According to PET-MAD-S 1.6+D3(BJ) (machine-learned potential), In4Te2SeS (space group P3m1) (remark: without LO-TO splitting) has a highest zone-center phonon frequency of 245 cm⁻¹.